DFT results

[EAM (force field)] tetragonal Ni₃Pt₄Cu (space group P4/mmm, No. 123), +2% uniaxial strain along [001]: average volume per atom = 12.7 Å³/atom
[HSE06 hybrid DFT] monoclinic LuS₂ (space group C2/m, No. 12): lattice parameter along the a axis = 8.720 Å, unit cell dimension b = 4.185 Å, unit-cell parameter c = 7.195 Å, volumetric mass density = 6.075 g/cm^3, average nearest-neighbor distance = 2.475 Å, conventional unit-cell parameter β = 95.36 degrees